Calculated properties

amorphous SiO2 surface bearing 4.1 OH groups per nm², reaction [C4H12NSi]* + RuCpEt(CO)2 → [C4H12NSi]Ru(C5H5)Et(CO)* + CO (RuCpEt(CO)2 = dicarbonyl(cyclopentadienyl)(ethyl)ruthenium) at a full inhibitor layer of bis(dimethylamino)dimethylsilane (bound by SiMe2(NMe2)2 + H* → SiC4H12N* + C2H7N; 2.1 per nm²), less one molecule per cell,, 1.45 nm² cell, gas at 10 Pa | transition-state theory on ωB97M-V//r²SCAN+rVV10 (remark: not checked against measurements; an unconfirmed saddle; one patch of a glass that a learned potential made; the reference layer relaxed to a lower form; the slab has a lower form; with estimated vibrations) | log10 of the rate constant of the reaction from the adsorbed state in s⁻¹ (250 °C): -8.9
Si(110) at 1 ML H coverage (one H on every top-layer Si), reaction Si-H* + Ge2H6 → Si-GeH3* + GeH4, 1.25 nm² cell | rev-vdW-DF2//r²SCAN+rVV10 (remark: not checked against measurements) | reaction energy (from the separated reactants to the separated products, with the product in its lowest form found): -0.07 eV
wurtzite CoO(0001) with 5.7 bridging OH per nm² (a model of native cobalt oxide), MoO2Cl2 adsorbed on a full inhibitor layer of 3-hexyne (bound by hexyne + H* → C6H11*; 2.8 per nm²), less one molecule per cell,, 1.40 nm² cell | HSE06-D3(BJ)//r²SCAN+rVV10 (remark: not checked against measurements; includes a rearrangement of the surface) | molecular adsorption energy (negative if bound): -2.06 eV
bare Rh(111), reaction Hf(NMe2)4 → C8H23HfN4* + H* (by C-H scission; Hf(NMe2)4 = tetrakis(dimethylamido)hafnium) at a full inhibitor layer of butanethiol (bound by BuSH → C4H9S* + ½ H2; 7.0 per nm²), less one molecule per cell,, 0.99 nm² cell, gas at 10 Pa | transition-state theory on rev-vdW-DF2//r²SCAN+rVV10 (remark: not checked against measurements; a surface atom is drawn up, over an unknown barrier; from a constrained structure, not a true saddle; its electronic state is in doubt; r2SCAN+rVV10's magnetism here may be an artefact; the reference layer relaxed to a lower form; with estimated vibrations) | log10 of the rate constant of the reaction from the adsorbed state in s⁻¹ (250 °C): -32.4
pristine Ge(100) with tilted dimers in a p(2×2) arrangement, reaction SiCl4 → SiCl3* + Cl*, 1.28 nm² cell, gas at 10 Pa | transition-state theory on r²SCAN+rVV10 (remark: this method missed its lab check on sticking probabilities; a lower path may exist) | log10 of the net rate per site in s⁻¹, ignoring competing reactions (150 °C): -0.7 | log10 of the net rate per site in s⁻¹, ignoring competing reactions (250 °C): -0.5 | log10 of the net rate per site in s⁻¹, ignoring competing reactions (350 °C): -0.3 | log10 of the net rate per site in s⁻¹, ignoring competing reactions (450 °C): -0.7
bare (100) face of TiN, reaction C4H7O* + H2O → butanal + OH* at a full inhibitor layer of butanal (bound by butanal → C4H7O* + ½ H2; 5.6 per nm²), 1.78 nm² cell | RPBE//r²SCAN+rVV10 (remark: r2SCAN+rVV10 missed its lab check on layers' densities and losses; includes a rearrangement of the surface) | activation barrier (from the adsorbed state): 0.30 eV
bare WC(0001), ending in W, reaction Ru(tmm)(CO)3 → C7H5O3Ru* + H* (by C-H scission; Ru(tmm)(CO)3 = tricarbonyl(trimethylenemethane)ruthenium), 0.88 nm² cell | r²SCAN+rVV10 | C-H distance at the transition state (a bond that the reaction breaks): 1.64 Å | lower bound on the transition state's imaginary frequency: 1027 cm-1 | zero-point correction to the transition-state energy (relative to the separated reactants): -0.34 eV
amorphous Al2O3 surface bearing 7.2 OH groups per nm², bis(acetylacetonato)dioxomolybdenum adsorbed on a full inhibitor layer of aniline (bound by aniline + OH* → C6H6N* + H2O; 4.5 per nm²), 1.11 nm² cell, gas at 10 Pa | transition-state theory on r²SCAN+rVV10 (remark: not checked against measurements; crowded by its periodic images; one patch of a glass that a learned potential made; the slab has a lower form; with estimated vibrations) | log10 of the equilibrium fractional coverage by the intact molecule, ignoring reactions (250 °C): -7.6